Calculated properties

Crystal	Symmetry	Case	Method	Remark	Formation energy [eV atom⁻¹]
LaLuAl$_{2}$O$_{6}$	R32	-	DFT (PBEsol)	-	-3.39
niobium monophosphide	P6$_{3}$/mmc	-	DFT (PBEsol)	-	-0.58
Hg$_{3}$Zn$_{3}$S$_{5}$Se	P3m1	-	DFT (PBEsol)	-	-0.45
PdFe	Pm-3m	-	MACE-MPA-0 (machine-learned potential)	not the ground state	0.06
W$_{2}$Ti$_{2}$S$_{3}$Se$_{5}$	P3m1	-	PBE+D3(BJ)	-	-0.88
LiNiO6Cl	P312	-	DFT (PBE)	doubtful	-0.24
InSb$_{3}$Te$_{6}$	-	two-dimensional crystal	DFT (PBE)	-	-0.15
GeSb$_{2}$S$_{4}$	I$\bar{4}$m2	-	rev-vdW-DF2	doubtful: it includes the strain energy of another functional's geometry	-0.29
K$_{4}$HfCO$_{6}$	Imm2	-	DFT (r2SCAN)	-	-2.17
Hf$_{2}$ZrSSe$_{5}$	P3m1	-	PBE+D3(BJ)	-	-1.39
Ge$_{7}$C	Amm2	-	r2SCAN+D3(BJ)	-	0.33
Ag$_{2}$CdGeSe$_{4}$	Aem2	-	DFT (r2SCAN)	doubtful: it includes the strain energy of another functional's geometry	-0.36
Ti$_{3}$MnNi$_{2}$Ge$_{3}$	Amm2	-	DFT (PBE)	-	-0.59
CsAgH$_{2}$	R$\bar{3}$m	-	DFT (PBEsol)	-	0.27
CoPd	P63/mmc	-	DFT (r2SCAN)	-	0.09
AlB$_{2}$N$_{3}$	C2/m	-	PET-OMAD-S (machine-learned potential)	doubtful: it includes the strain energy of another functional's geometry	-0.99